With HSE06, we obtain for a Sb$_{Hf}$ center in zircon-type HfO$_{4}$Si (charge 0, spin 1/2, about D2d symmetry, nucleus: Si with 4 O at 1.62 Å, 3.01 Å from the atom with the most spin, mean of 2 alike) (remark: this charge is never the stable one; the isotropic part lacks core polarization) an isotropic HFCC of ²⁹Si of 4.09 MHz and a ²⁹Si anisotropic hyperfine parameter b (with A∥ = a + 2b) of -0.64 MHz.

Calculations on a Ga atom (with a share of the trapped electrons; neighbours O at 1.92, 1.95, 2.00 and 2.01 Å; nearest metal Ga at 2.53 Å; 1.65 Å from the defect) at an O vacancy (charge 0; the missing O was bonded to 3 Ga; nearest metals Ga at 1.5 Å, Ga at 1.6 Å, Ga at 2.3 Å, Ga at 3.4 Å and Ga at 3.4 Å) in a-Ga-Zn-O (cation ratio Ga:Zn = 5:1) with r2SCAN (remark: not checked against measurements; a learned potential made the glass; with the core hole its sign may differ) yield a Ga 1s binding energy shift without final-state effects, relative to the Ga average in the defect-free film of -0.11 eV and a Ga 1s BE shift (initial state only, same atom, defective minus pristine) of 0.15 eV.

With r2SCAN, we obtain for an In atom (with a share of the trapped electrons; neighbours O at 2.02, 2.09 and 2.23 Å; nearest metal Ga at 2.69 Å; 1.57 Å from the defect) at an O vacancy holding one H (charge -1; as H on metal; the missing O was bonded to 3 In and 1 Ga; nearest metals In at 1.6 Å, Ga at 1.7 Å, In at 2.4 Å, In at 2.4 Å and Ga at 3.6 Å) in a-In-Ga-O (cation ratio In:Ga = 1:1) (remark: a learned potential made the glass; metals trap two of the electrons, and in HSE06 such forms are almost never as stable as charge +1) an excess s-electron population in the atomic sphere over that of the same atom in the absence of the defect of 0.12.

Calculations on a Si atom (bonded to 4 Si at 2.34 to 2.37 Å; 4.4 Å from the defect's centre; 2.4 Å into the Si from the interface) at P on Si's site with added H (charge 0; 3.2 Å into the Si from the interface) in a stack of SiO$_{2}$/Si(001) with HSE06 ΔSCF (remark: atoms' shifts narrowly missed their lab check; one small model of the interface; the frozen core made Si's shifts 12% too large in test molecules) yield a Si 2p core-level shift relative to the same atom in the defect-free structure of -0.02 eV.

Calculations on tungsten at the commensurate interface between Cu(111) and the Ta-terminated (0001) surface of trigonal Ta$_{2}$N (0.72 nm² of interface per solute atom, surface cell ratio 13:9, relative rotation 13.9°, residual Ta$_{2}$N strain -1.2% / -1.2%) with PBEsol (remark: the same calculation in r2SCAN missed its lab check; an idealized interface, with no sites tried inside the Ta2N; the conductor would break within itself first) yield a Rice-Wang ΔW$_{sep}$ per solute, solute retained on the cleaved Ta$_{2}$N surface (< 0 embrittling) of 0.82 eV.

With HSE06 on r2SCAN geometries, we obtain for an O atom (neighbours Zn at 1.88 Å (which has 4 O), Zn at 1.89 Å (3 O), Zn at 1.91 Å (4 O); 3.21 Å from the defect) at an O vacancy (charge 0; the missing O was bonded to 1 Ga and 3 Zn; nearest metals Zn at 1.6 Å, Zn at 1.7 Å, Ga at 1.8 Å, Zn at 2.3 Å and Zn at 3.5 Å) in a-Ga-Zn-O (cation ratio Ga:Zn = 1:2) (remark: such values missed their lab check; a learned potential made the glass) a ¹⁷O quadrupole coupling C_Q (eQV_zz/h) of 4.75 MHz and a η$_{Q}$ of 0.35.

With HSE06, we obtain for W$_{Hf}$-Sn$_{Hf}$ in monoclinic HfO$_{2}$ [P2$_{1}$/c] (charge -1, spin 1/2, about C1 symmetry, nucleus: Hf with 7 O at 2.05 to 2.24 Å, 3.4 Å from the atom with the most spin) (remark: hardly checked against measurements for such a metal; this charge is never the stable one; may be spin-contaminated; the isotropic part lacks core polarization) a principal component of A(¹⁷⁷Hf) with the smallest absolute value of 14.9 MHz, a principal component of A(¹⁷⁷Hf) with the second-largest magnitude of 15.8 MHz and a principal component of A(¹⁷⁷Hf) with the largest absolute value of 16.8 MHz.

Calculations on the recoil ejection of Cl from the surface of GaN(0001), with three Cl for every four top Ga atoms (kick along the outward normal to the Cl atom, which has 1 Cl-Ga bond to the surface and is outermost, 1.05 nm² cell at 0 K, one trajectory after a recoil of 4.642 eV) with r2SCAN molecular dynamics yield a displacement of Cl along the outward surface normal after 10.46 fs of 0.51 Å, a displacement of Cl along the outward surface normal after 23.32 fs of 1.04 Å, a displacement of Cl along the outward surface normal after 38.99 fs of 1.57 Å, a displacement of Cl along the outward surface normal after 55.83 fs of 2.03 Å and a displacement of Cl along the outward surface normal after 75.48 fs of 2.50 Å.

Calculations on a vacuum-separated HfO$_{2}$ (001) slab containing 6 cation layers and constructed from the monoclinic structure (space group P21/c) (2×1 cell, bare, 2 In_Hf + 1 V_O per 53 Å² cell, dopants in the second cation layer) with r2SCAN+rVV10 (remark: not checked against measurements) yield a solution energy per In from bixbyite-type (C-type) In$_{2}$O$_{3}$, precipitating monoclinic HfO$_{2}$ of 0.912 eV per In and a ΔE$_{vac}$(doped) − ΔE$_{vac}$(undoped) with ΔE$_{vac}$ taken as dopant-side face minus far face of 0.37 eV.

With r2SCAN + T-matrix and Boltzmann transport, we obtain for Ba on In's site in zinc-blende InP [F-43m] (charge -1, no free-carrier scattering, 1e20 defects/cm³) (remark: this method missed its lab check on dopants that give free carriers; the defect's scattering is probably a little low; rough, as an atom is too loosely held to be harmonic; its structure depends on the supercell's size) a lattice thermal conductivity (LTC) at T = 200 K of 23.2 W/m·K, a lattice thermal conductivity (LTC) at T = 400 K of 14.9 W/m·K and a lattice thermal conductivity (LTC) at T = 600 K of 11.0 W/m·K.

Calculations on Si–P bond cleavage of the SiF$_{3}$–PH$_{2}$ cluster (P-doped Si model) by OH⁻ in water (microsolvated by 3 extra waters, 1 mol/L etchant, associative route) with ωB97M-V/SMD//B3LYP-D4 (remark: this method missed its lab check) yield a free energy of the pre-reaction complex with respect to the isolated reactants at 25 °C of 30.7 kJ/mol, a Gibbs free energy of the first intermediate (adduct) relative to the separated reactants at 25 °C of -72.3 kJ/mol, a Gibbs energy at 25 °C of the second transition state, where the silicon–phosphorus bond breaks, referenced to infinitely separated reactants of -16.1 kJ/mol, a Gibbs free energy change at 25 °C from the separated reactants to the second intermediate, with the bond broken and a new group bonded to the central atom of -31.2 kJ/mol and a free energy of the product complex with respect to the isolated reactants at 25 °C of -159.5 kJ/mol.

Calculations on interstitial O near the interface of HfO2 on GaN(0001) (3.5 Å into the amorphous HfO2 from interface 1, the Ga face, (0001), of GaN against HfO2, bonded to 3 Hf + 1 O at charge 0, bonded to 4 Hf at charge -2) with r2SCAN (remark: one site in one model; a metastable level in HSE06; includes a wider rearrangement of the stack; not converged with the cell's size; the same calculation in HSE06 missed its lab check) yield an E$_{t}$ − E$_{v}$ (0/-1), GaN of 0.46 eV.